Computed values

Calculations on a complex of a substitutional Ga impurity at the Si site and a substitutional Ga impurity at the Si site in zinc-blende SiGe (an ordered alloy, charge -1, spin 1/2, about C2v symmetry, nucleus: Ga with 4 Ge at 2.42 to 2.45 Å, part of the defect, 2.44 Å from the atom with the most spin, mean of 2 alike) with HSE06 (remark: the cell is far too small for this state) yield a net spin on the atom (in its Voronoi cell) of 0.053 electrons, a net s spin on the atom (in its PAW sphere) of -0.001 electrons, a net p spin on the atom (in its PAW sphere) of 0.049 electrons and a net d spin on the atom (in its PAW sphere) of 0.008 electrons.
Calculations on one Co atom on defect-free freestanding single-layer 1T-TiS2 with HSE06+rVV10 on r²SCAN+rVV10 geometries (remark: not checked against measurements) yield a barrier to pass through the sheet from its deepest site of 2.05 eV.
With HSE06 on r²SCAN geometries, we obtain for an O vacancy with one H 4.2 Å away (charge 0; as H on metal; the missing O was bonded to 1 In and 2 Ga; the metals nearest to the vacant site are In at 1.9 Å, Zn at 2.0 Å, In at 2.4 Å, In at 2.5 Å and Ga at 3.4 Å) in amorphous In-Ga-Zn oxide (In:Ga:Zn = 4:1:1) (remark: not checked against measurements; a learned potential made the glass; the structure isn't a minimum in HSE06; this form is never the stable one in HSE06) a standard deviation of the whole ESR pattern from In, Ga and H hyperfine splittings of 380.3 mT, a standard deviation of the whole ESR pattern from In, Ga and H hyperfine splittings (without the nucleus that adds most) of 5.9 mT and a participation ratio of the spin (as a share of a cell of about 170 atoms) of 0.036.
Calculations on an N atom (in C12H31GaN3; bonded to 2 C and Ga) of reacted Ga(NEt2)3 (turned into C12H31GaN3 (with H from the slab, on O)) on OH-terminated α-cristobalite SiO2(101) bearing 4.9 single Si–OH groups per square nanometer (coverage 0.61 per nm²) with r²SCAN ΔSCF on r²SCAN+rVV10 geometries (remark: not checked against measurements; other products may be lower) yield a core-level N 1s binding-energy shift (relative to N bonded to 2 C and Ga in gaseous Ga(NEt2)3) of -0.03 eV, an initial-state part of the N 1s shift (relative to N bonded to 2 C and Ga in gaseous Ga(NEt2)3) of 0.41 eV and a final-state (screening) part of the N 1s shift (relative to N bonded to 2 C and Ga in gaseous Ga(NEt2)3) of -0.44 eV.
With r²SCAN molecular dynamics, we obtain for one impact of a neutral 25 eV Kr atom on Br-Si(100)(2×1) with one Si-Br bond on each dimer atom (incident along the normal, aimed at a point 0.1 Å from the highest Si atom, on a line that passes 0.77 Å from Br 2.1 Å above the top and 0.10 Å from Si at the top, slab at 0 K, depths below the host's highest atom, negative above it) (remark: one trajectory, not a mean) a distance from the projectile to its nearest atom (at 1.3 fs) of 3.98 Å, a distance from the projectile to its nearest atom (at 9.8 fs) of 3.35 Å, a distance from the projectile to its nearest atom (at 18.4 fs) of 2.73 Å, a distance from the projectile to its nearest atom (at 27.3 fs) of 2.15 Å, a distance from the projectile to its nearest atom (at 38.4 fs) of 1.85 Å and a distance from the projectile to its nearest atom (at 41.3 fs) of 1.91 Å.
With r²SCAN+rVV10 + harmonic transition-state theory on rescaled r²SCAN geometries and vibrations, we obtain for B migration by the interstitial mechanism in ZrN (Fm-3m) (at rest B takes a site of N and pushes that atom out, under 1 bar each of B2H6 and H2, as if the solution stayed dilute and no compound formed) (remark: not checked against measurements) a log10 of the permeability in atoms/(m s) (100 °C) of -54.4, a log10 of the permeability in atoms/(m s) (400 °C) of -17.7 and a log10 of the permeability in atoms/(m s) (800 °C) of -0.6.
With r²SCAN+rVV10, we obtain for wurtzite GaN with 2.08% of the anions replaced by P (stress-free, Ga48PN47 cell, single domain) (remark: this method missed its lab check) a piezoelectric constant d33 of 2.6 pm/V, a piezoelectric constant d31 of -1.4 pm/V, a piezoelectric constant d15 of -3.1 pm/V and a piezoelectric constant d33,f of a clamped film (along c) of 1.90 pm/V.
Calculations on a Ga atom (neighbours O at 1.87, 1.91 and 1.93 Å; H at 1.55 Å; nearest metal In at 3.04 Å; 1.55 Å from the defect) at an O vacancy holding one H (charge -1; as H on metal; the missing O was bonded to 2 In and 1 Ga; nearest metals In at 1.6 Å, In at 2.1 Å, Ga at 2.4 Å, Zn at 3.6 Å and In at 3.9 Å) in amorphous In-Ga-Zn-O (In:Ga:Zn = 10:1:1) with HSE06 ΔSCF on r²SCAN geometries (remark: not checked against measurements; a learned potential made the glass; it may ionize in a larger cell; metals trap two of the electrons, and in HSE06 such forms are almost never as stable as charge +1; without the cell's charged background, about 0.2 eV higher per unit of positive charge) yield a core-level Ga 2p binding-energy shift (relative to its element's mean in the defect-free film) of 0.27 eV.
With r²SCAN+rVV10, we obtain for a neutral Se atom on As's site in bare AlAs(110) surface (1.36 nm² cell) a Bader charge of the Se atom (in the top atomic layer) of -1.56 e, a Bader charge of the Se atom (in the second atomic layer) of -1.63 e, a Bader charge of the Se atom (in the third atomic layer) of -1.61 e, a Bader charge of the Se atom (in the fourth atomic layer) of -1.60 e and a Bader charge of the Se atom (in the sixth atomic layer) of -1.60 e.
Calculations on a substitutional As impurity at the Al site in alpha-aluminum(III) oxide (net spin 0 μB at charge -2 and 1 μB at charge -3) with DD-r²SCAN (remark: one charge is never the lowest (negative U); such values missed their lab check) yield an emission width at 0 K (hole capture at charge -3) of 0.74 eV.
Calculations on the recoil ejection of HfCl from the surface of rearranged form of bare monoclinic HfO2(001), then modified (added HCl: 2.8 per nm²) (kick along the outward normal to the group HfCl as a whole, which has 5 Hf-O bonds to the surface and whose Hf lies 2.05 Å below the highest atom, 1.06 nm² cell at 0 K) with RPBE on r²SCAN geometries (remark: not checked against measurements) yield a frozen-atom removal energy (to take neutral HfCl far away with every atom frozen) of 17.30 eV.
With PBEsol ΔSCF on HSE06 geometries, we obtain for a Zn atom (bonded to 3 O at 1.99 to 2.10 Å and 1 Ga at 2.46 Å; 1.8 Å from the defect's centre; 3.9 Å into the amorphous InGaZnO4 from the interface) at an O vacancy (charge 0; 3.9 Å into the amorphous InGaZnO4 from the interface) in a stack of amorphous Al2O3 on amorphous InGaZnO4 (remark: atoms' shifts narrowly missed their lab check; one small model of the interface; includes a wider rearrangement of the stack) a core-level Zn 2p binding-energy shift (relative to the same atom without the defect) of -0.54 eV, an initial-state part of the Zn 2p shift (relative to the same atom without the defect) of 0.08 eV and a final-state (screening) part of the Zn 2p shift (relative to the same atom without the defect) of -0.62 eV.
With B2GP-PLYP-D3(BJ)//ωB97X-D3(BJ), we obtain for the gas-phase dissociative electron attachment e⁻ + Hf(GeH3)(NMe2)3 → Hf(GeH3)(NMe2)2 + NMe2⁻ (remark: not checked against measurements) a thermochemical threshold energy at 0 K of 4.06 eV.
With HSE06 on r²SCAN+rVV10 geometries, we obtain for ZrSSe (Se/Zr/S, bottom to top) atop monolayer ZrS2, AbC AcB stacking (sites lettered from the bottom, anions in capitals, strained to a common lattice) (remark: not checked against measurements) a valence band maximum relative to the vacuum above (at Γ) of -6.368 eV, a share of the valence band maximum on layer 1 from the bottom of 0.00 %, a share of the valence band maximum on layer 2 from the bottom of 100 %, a conduction band minimum relative to the vacuum above (at M) of -5.002 eV, a share of the conduction band minimum on layer 1 from the bottom of 1 % and a share of the conduction band minimum on layer 2 from the bottom of 99 %.
With HSE06 ΔSCF on r²SCAN geometries, we obtain for a Ga atom (with a share of the trapped electrons; neighbours O at 1.87, 1.91 and 1.98 Å; nearest metal In at 2.68 Å; 1.53 Å from the defect) at an O vacancy (charge 0; the missing O was bonded to 2 In, 1 Ga and 1 Zn; nearest metals Ga at 1.5 Å, In at 2.1 Å, In at 2.6 Å, Zn at 2.9 Å and Zn at 3.0 Å) in amorphous In-Ga-Zn oxide (In:Ga:Zn = 3:2:1) (remark: not checked against measurements; a learned potential made the glass) a core-level Ga 2p binding-energy shift (relative to its element's mean in the defect-free film) of -0.55 eV.
Calculations on a freestanding ZrO2 membrane with (001) faces and 6 cation layers, derived from the polar oIII polymorph (Pca2_1) (polar axis c, with 1 × (O added as a peroxide) on each face per 27 Å² cell, faces named by its polarization as cut) with r²SCAN+rVV10 (remark: not checked against measurements; the film left that phase as it relaxed, and what it became depends on the search) yield a vacuum level at the polarization's positive face minus that at its negative face of 0.00 eV.
With HSE06 + a hydrogenic model with r²SCAN's band mass, we obtain for a substitutional I impurity at the P site in In4AsP3 (P-43m) (an ordered alloy) a transition level above valence band (+2/+1) of 1.12 eV, a transition level below conduction band (+2/+1) of 0.03 eV, a transition level above valence band (+1/0) of 1.15 eV and a transition level below conduction band (+1/0) of 0.00 eV.
Calculations on the reaction Al(N(CH3)2)2I* → Al(N(CH3)2)I* + N(CH3)2* on Al/Cu-terminated η2-CuAl(001) (axes b < c < a) with rev-vdW-DF2 (remark: this method missed its lab check; the barrier may be too low, as DFT didn't follow the whole path) yield an activation barrier from the adsorbed reactant of 1.08 eV and an energy of the transition state relative to the gas-phase reactant of -2.18 eV.
Calculations on an O atom (bonded to 2 Ga and 1 Zn at 1.87 to 1.97 Å) in amorphous In-Ga-Zn oxide (In:Ga:Zn = 1:3:6) (defect-free, quenched sample 7) with HSE06 on r²SCAN geometries (remark: such values missed their lab check; a learned potential made the glass; the sign means little, as η is near 1) yield a quadrupole coupling C_Q of ¹⁷O of 4.10 MHz.
With HSE06 on r²SCAN geometries, we obtain for a Zn atom (bonded to 4 O; 2.76 Å from the defect) at interstitial H (charge -1; as a hydroxyl; nearest metals In at 2.4 Å, In at 2.6 Å, Zn at 2.6 Å, Zn at 2.8 Å and Ga at 2.9 Å) in a-InGaZnO4 (cooling rate 270 K/ps) (remark: such values missed their lab check; a learned potential made the glass; it may ionize in a larger cell; metals trap two of the electrons, and in HSE06 such forms are almost never as stable as charge +1; includes a lasting rearrangement of the glass) a quadrupole coupling C_Q of ⁶⁷Zn of -29.6 MHz.
Calculations on W diffusion in bulk hcp Ru with r2SCAN (remark: this method missed its lab check) yield an energy of the substitutional W above the most stable state of W there of 0.00 eV and an energy of the pair of substitutional W and a vacancy on Ru sites above the most stable state of W there of 2.81 eV.
With r²SCAN+rVV10, we obtain for the reaction W-O + HF → W-F + H-O of one molecule with one W-O bond in a-WO3 (at one 1.93 Å bond picked as typical, with the attacked W bonded to 6 O, and the leaving O to 2 W at an angle of 109° to the bond, at the transition state) (remark: a learned potential made the glass; its cells are open ones, with large voids; the attacked bond doesn't fully break) a Bader charge of the attacked W of 3.10 e, a Bader charge of the leaving O of -1.12 e, a Bader charge of the molecule's F of -0.70 e and a Bader charge of the transferred H of 0.71 e.
Calculations on an ordered monolayer of the thiol C6HF5S (R-SH → RS* + H*, R = pentafluorophenyl, H* on a surface anion) on rutile SnO2, clean (110) surface (2.33 molecules per nm², 1 per cell) with BEEF-vdW on rev-vdW-DF2 geometries (remark: this kind of calculation missed its lab check; sensitive to the slab's thickness; such changes were mostly too negative) yield a change in work function on coating (the step in the vacuum level, with no band bending) of -0.29 eV.
Calculations on N2O on the bare GaN(10-10) surface (coverage 1.01 per nm², intact) with ωB97M-V//r²SCAN+rVV10 (remark: not checked against measurements) yield an adsorption energy (negative if bound) of -1.30 eV.
Calculations on an O atom (bonded to 1 In and 3 Zn; 2.96 Å from the defect) at an O vacancy holding one H (charge -1; as H on metal; the missing O was bonded to 1 In and 3 Zn; nearest metals Zn at 1.9 Å, Zn at 2.0 Å, Zn at 2.1 Å, In at 2.6 Å and Zn at 3.1 Å) in amorphous indium-zinc oxide (1:5 In:Zn) with r2SCAN (remark: not checked against measurements; a learned potential made the glass; metals trap two of the electrons, and in HSE06 such forms are almost never as stable as charge +1; without the cell's charged background, about 0.2 eV higher per unit of positive charge; with the core hole its sign may differ) yield an initial-state O 1s binding-energy shift (relative to its element's mean in the defect-free film) of 0.17 eV and an initial-state O 1s binding-energy shift (relative to the same atom without the defect) of 0.08 eV.
With PBEsol ΔSCF on HSE06 geometries, we obtain for an O atom (bonded to 1 Si at 1.66 Å and 2 Hf at 2.11 to 2.28 Å; 4.7 Å from the defect's centre; 0.4 Å into the amorphous SiO2 from the SiO2/HfO2 interface nearest the channel's upper face) at an O vacancy (charge 0; 0.5 Å into the amorphous SiO2 from the SiO2/HfO2 interface nearest the channel's upper face) in a stack of film of HfO2 on SiO2-covered Si(001) (remark: atoms' shifts narrowly missed their lab check; one small model of the interface; a final state kept from drawing electrons into an empty level) a core-level O 1s binding-energy shift (relative to the mean line inside the amorphous SiO2 on the channel's upper face without the defect) of -0.12 eV, an initial-state part of the O 1s shift (relative to the mean line inside the amorphous SiO2 on the channel's upper face without the defect) of 0.55 eV and a final-state (screening) part of the O 1s shift (relative to the mean line inside the amorphous SiO2 on the channel's upper face without the defect) of -0.67 eV.
Calculations on Cl added to a threefold-coordinated Si atom (bonded to three C) near the 4H-SiC(0001)–Al2O3 interface (0.9 Å into the 4H-SiC from interface 1, the Si face, (0001), of 4H-SiC against Al2O3) with HSE06 (remark: one site in one model; the site was built around H, so may be tight; a lower structure may be missing; the passivant also bonds to other atoms; not checked against measurements) yield a passivation reaction energy (negative if exothermic) exchanging atoms with Cl2 molecules (Fermi level at mid-gap of 4H-SiC) of -2.85 eV and a passivation reaction energy (negative if exothermic) from HCl, releasing 1/2 H2 (Fermi level at mid-gap of 4H-SiC) of -1.87 eV.
Calculations on H_i defect in amorphous In-Nb oxide, cation ratio In:Nb = 5:1 (mean over sites) with r²SCAN + transition-state theory (remark: a learned potential made the glass; not checked against measurements; only 4 of 12 sites gave a value; in r2SCAN it would probably ionise first at some sites) yield a log10 of the lowest-barrier hop's rate per second (charge -1, from H on metal to a hydroxyl, at 100 °C) of 1.3, a log10 of the lowest-barrier hop's rate per second (charge -1, from H on metal to a hydroxyl, at 250 °C) of 4.7 and a log10 of the lowest-barrier hop's rate per second (charge -1, from H on metal to a hydroxyl, at 400 °C) of 6.7.
Calculations on Rh migration by the interstitial mechanism in Ta2C (P-3m1) with PBEsol on r²SCAN geometries (remark: not checked against measurements) yield a migration barrier (within the (001) plane) of 3.50 eV, a upper bound on the migration barrier (in all three dimensions) of 3.79 eV and a solution energy at the highest saddle (against bulk Rh) of 8.42 eV.
With rev-vdW-DF2, we obtain for the reaction Rh(Me-amd)(CO)2* → Rh(Me-amd)(CO)* + CO* on Rh(111) precovered with 23.5 B per nm² (1.57 nm² cell, Me-amd: N,N'-dimethylacetamidinate) (remark: this method missed its lab check on clean surfaces' barriers; the surface itself rearranges; an adsorbed state may be short-lived; the layer has a lower arrangement that the search missed; the search may have missed a lower arrangement of the layer) an activation barrier from the adsorbed reactant of 1.34 eV.
Calculations on a substitutional Sn impurity at the Y site in C-type yttrium sesquioxide (charge 0, spin 1/2, on the Y site with 6 O at a mean 2.28 Å, about S6 symmetry, nucleus: Y with 6 O at 2.25 to 2.33 Å, 3.51 Å from the atom with the most spin, mean of 6 alike) with HSE06 (remark: this charge is never the stable one; the isotropic part lacks core polarization) yield a principal ⁸⁹Y hyperfine value (smallest in size) of -2.51 MHz, a principal ⁸⁹Y hyperfine value (middle in size) of -2.64 MHz and a principal ⁸⁹Y hyperfine value (largest in size) of -2.90 MHz.
Calculations on an ordered monolayer of the carboxylic acid C8H8O2 (R-COOH → RCOO* + ½ H2, R = benzyl) on bare Mo(110) surface (4.09 molecules per nm², 2 per cell) with BEEF-vdW on rev-vdW-DF2 geometries (remark: this kind of calculation missed its lab check; such changes were mostly too negative; a carboxylate has bent over, and binds through its carbon too) yield a change in work function on coating of -0.53 eV.